Calculated properties

Compound & Space group & System & Functional & Remark & Result \\
\hline
a shorted capacitor of wurtzite AlN (0001) between O-ended IrO2(100) electrodes & - & 8 cation planes thick, rutile IrO2 strained to fit the film, single domain & TASK on r2SCAN+rVV10 geometries & the same calculation in HSE06 missed its lab check; an electrode reconstructed; an interface reacted & conduction-band offset from the electrode Fermi level (P away from the interface) 4.50 eV; electron Schottky barrier height with polarization pointing toward the interface 4.21 eV; hole barrier height for polarization directed away from the interface 1.50 eV; hole Schottky barrier height with polarization pointing toward the interface 1.79 eV \\
InP (001) (clean, 2x4 mixed-dimer reconstruction) & - & reaction AsH3(g) → AsH2* + H* (dissociative adsorption; AsH2 goes to the In atom and H to the P atom) at the two atoms of one dimer (bare In and bare P), 2.77 nm² cell & r2SCAN+rVV10 & - & interatomic distance of the newly created As-In bond in the reaction product 2.63 Å; interatomic distance of the newly created H-P bond in the reaction product 1.42 Å \\
amorphous In-Ga-Zn-O (In:Ga:Zn = 1:2:1) & - & In atom (bonded to 5 O; 3.56 Å from the defect) at interstitial H (charge -1; as H on metal; nearest metals Zn at 1.6 Å, Ga at 1.8 Å, In at 3.1 Å, Ga at 3.2 Å and Ga at 3.2 Å) & HSE06 on r2SCAN geometries & such values missed their lab check, which had only other elements; a learned potential made the glass; usually not the lowest form at this charge; the sign means little, as η is near 1 & C_Q (e²qQ/h) of ¹¹⁵In 255 MHz \\
F-for-O substitution in amorphous In-Ga oxide with 1 In to every 5 Ga & - & at an O site originally bonded to Ga at 1.87 Å, Ga at 1.89 Å, In at 2.13 Å, Fermi level at the conduction band minimum, against ½F2 and ½O2 & r2SCAN & a learned potential made the glass; not checked against measurements; one site in one model & E$_f$ (q = +1) -0.54 eV; E$_f$ (q = -1) 0.84 eV \\
Rh(111) clean surface & - & reaction AlHMe2 → AlMe2* + H* (dissociative adsorption), 0.99 nm² cell & RPBE//r2SCAN+rVV10 & r2SCAN+rVV10 missed its lab check on barriers; a higher saddle may lie on the way; its electronic state is in doubt; r2SCAN+rVV10's magnetism here may be an artefact; the saddle covers only a later part of the step & E$_{act}$, measured from the start of the reaction coordinate 0.04 eV; transition-state energy relative to the separated reactants -1.93 eV \\
Si(110) with a monolayer of F (one on each outermost Si atom) & - & etch step (*Si)(*SiF)SiF2 + HF(g) → (*SiF)SiF3 + *SiH (HF breaking the Si-Si back bond; once the site has reacted with 1 F2), 1.25 nm² cell & transition-state theory on RPBE//r2SCAN+rVV10 & r2SCAN+rVV10 missed its lab check on barriers & log₁₀ of the barrier-crossing rate (s⁻¹ per free site) from the gas phase at 25 °C and 1 Torr -22.0; log₁₀ of the barrier-crossing rate (s⁻¹ per free site) from the gas phase at 250 °C and 1 Torr -11.5; log₁₀ of the barrier-crossing rate (s⁻¹ per free site) from the gas phase at 600 °C and 1 Torr -5.9 \\
ZrCp(NMe2)3 adsorbed on a free sheet of graphene & - & coverage 0.77 per nm², intact & RPBE-D3//r2SCAN+rVV10 & not checked against measurements & adsorbate binding energy E$_b$ (more negative = stronger binding) -0.68 eV \\
amorphous In-Ga-Zn-O (In:Ga:Zn = 1:3:2) & - & O atom (of a hydroxyl; neighbours Ga at 1.85 Å (which has 4 O), Zn at 2.12 Å (5 O); H at 0.968 Å; 0.97 Å from the defect) at interstitial H (charge +1; as a hydroxyl; nearest metals Ga at 2.4 Å, Zn at 2.5 Å, Zn at 2.8 Å, Zn at 2.9 Å and Zn at 2.9 Å) & r2SCAN with half a core hole & such values missed their lab check; a learned potential made the glass & O K-edge NEXAFS onset shift referenced to the same atom without the defect 2.09 eV; O K-edge XANES centroid shift (same atom, with defect minus without) 1.17 eV \\
wurtzite aluminum nitride & - & Pt on the Al site (Pt$_{Al}$) & r2SCAN & - & Bader charge of the Pt atom in charge state -3 -0.64 e \\
Si atom at an interstitial site inside a suspended 2H-MoS$_2$ monolayer & - & - & rev-vdW-DF2 & the same atoms are lower as another defect; not checked against measurements & formation energy when neutral (from diamond-structure Si) 4.38 eV \\
SiF$_2$N(CH$_3$)$_2$* on the Si-terminated RhSi(011) surface (MnP structure type, axes b < a < c) & - & - & r2SCAN+rVV10//rev-vdW-DF2 & the same calculation in rev-vdW-DF2 missed its lab check & formation energy referenced to gas-phase CH$_4$, NH$_3$, SiH$_4$, HF and H$_2$ -3.43 eV \\
c-indium(III) oxide & - & Mg in an interstitial position (Mg$_{i}$), charge +2, no free-carrier scattering, 1e20 defects/cm³, 300 K, relaxation-time approximation & PBEsol (partly with r2SCAN force constants) + T-matrix and Boltzmann transport & the same calculation in r2SCAN missed its lab check on dopants that give free carriers; the defect's scattering is probably a little low & frequency up to which the spectral thermal conductivity integrates to 50% of κ$_{lat}$ 1.3 THz; MFP below which phonons contribute 50% of the lattice thermal conductivity 140 nm \\
interstitial H near the interface of amorphous Al2O3 on amorphous InGa3Zn2O8 & - & 3.0 Å into the amorphous InGa3Zn2O8 from interface 2, bonded to 1 O at charge +1, bonded to 1 Ga + 1 In at charge -1 & TASK & one site in one model; one charge is only metastable; the glass itself may hold the carrier; not converged with the cell's size; its depth differs with its charge; the same calculation in HSE06 missed its lab check & thermodynamic transition level ε(+1/-1) relative to the valence band maximum of amorphous InGa$_3$Zn$_2$O$_8$ 2.94 eV \\
Ir(111)-(2×2) with 0.25 ML of O in fcc sites & - & C atom (in C4F5; bonded to 2 F and C, and to Ir of the surface) of reacted hexafluorobutadiene (split into F (on Ir) and C4F5 (on Ir and O)), coverage 0.98 per nm² & PBEsol ΔSCF on r2SCAN+rVV10 geometries & not checked against measurements; other products may be lower & C 1s core-level shift (CLS) referenced to C with 2 F and one C as neighbors in the free C$_4$F$_6$ molecule, with the surface's pre-adsorption work function added -2.79 eV \\
orthorhombic AlHf & Cmcm, No. 63 & 0.2 at.% excess Hf & PBEsol + transition-state theory with r2SCAN vibrations & the same calculation in r2SCAN missed its lab check on diffusion in compounds; a lower path may exist & diffusion activation energy Q of Hf in the c direction at 300 °C (net atomic transport, not tracer) 2.24 eV; base-10 logarithm of the net-transport diffusion coefficient of hafnium along [001], as distinct from its tracer value, in cm²/s at 100 °C -36.0; base-10 logarithm of the net-transport diffusion coefficient of hafnium along [001], as distinct from its tracer value, in cm²/s at 300 °C -25.4; base-10 logarithm of the net-transport diffusion coefficient of hafnium along [001], as distinct from its tracer value, in cm²/s at 400 °C -22.5 \\
a 3-atom Al cluster on TiN(111), with a full layer of NH in the places of the next N & - & unreacted with the surface & RPBE & the same calculation in r2SCAN+rVV10 missed its lab check; an idealized termination & energy of the heaped or upright form less the flat-lying form -0.08 eV \\
orthorhombic GeAsSe & Pnna, No. 52 & S on the Se site (S$_{Se}$) & r2SCAN+rVV10 with HSE06 band edges & a further charge may be stable & only stable charge state q 0.00 e \\
beta-Si3N4 & P63/m & Sb on N's site, charge -3, spin 1/2, on the N site with 3 Si at a mean 1.74 Å, about C1 symmetry, nucleus: Si with 3 N at 1.82 to 1.84 Å and 1 Si at 2.40 Å, 3.04 Å from the atom with the most spin & HSE06 & this charge is never the stable one; the isotropic part lacks core polarization & isotropic part of the ²⁹Si hyperfine tensor -34.8 MHz; b(²⁹Si) (A∥ = a + 2b) -10.2 MHz \\
decomposition of adsorbed MoO(OH) to adsorbed MoO and adsorbed OH on the Mo(321) surface & - & - & optB88-vdW//rev-vdW-DF2 & the same calculation in rev-vdW-DF2 missed its lab check & forward barrier E$_a$,fwd, referenced to the adsorbed reactant 0.58 eV \\
CH* on I-precovered Ru(0001), 5.9 I nm⁻² & - & 1.02 nm² cell & rev-vdW-DF2 & - & shortest C-Ru distance (adsorbate C, surface Ru) 1.97 Å; length of the C–H bond in the adsorbed state 1.10 Å \\
alpha-germanium & - & Sn–B complex (Sn$_{Ge}$–B$_{Ge}$), at the measured lattice, charge -1, C3v symmetry & HSE06 & - & ⟨d(B–Ge)⟩ (defect B, 3 neighbors, 64-site cell, 1 k-point) 2.123 Å \\
clean Co(0001) surface & - & C atom (in CH3Ga; bonded to 3 H and Ga) of reacted GaMe3 (split into CH3Ga (on Co) and 2 × CH3 (on Co)), coverage 1.19 per nm² & RPBE ΔSCF on r2SCAN+rVV10 geometries & its lab check passed, but had no case like this; other products may be lower; the hole is probably overscreened in this small cell & C 1s core-electron binding energy (CEBE) from E$_F$ on a scale anchored to one measured line 284.01 eV \\
gaseous WI & - & - & PBE0-D3(BJ) & - & W-I internuclear separation (center-ligand) 2.604 Å; q$_{IAO}$ of the central W 0.34 e; central-atom W charge from Bader charge analysis 0.46 e \\
Ga$_2$O$_3$ in the amorphous phase & - & O atom (of a hydroxyl; neighbours Ga at 1.85 Å (which has 4 O), Ga at 1.94 Å (5 O); H at 1.008 Å; 1.01 Å from the defect) at interstitial H (charge +1; as a hydroxyl; nearest metals Ga at 2.2 Å, Ga at 2.3 Å, Ga at 2.6 Å, Ga at 2.9 Å and Ga at 2.9 Å) & LAK on r2SCAN geometries & such values missed their lab check; a learned potential made the glass; includes a lasting rearrangement of the glass & NQCC C_Q for ¹⁷O 4.64 MHz; asymmetry parameter η of the electric field gradient tensor 0.73 \\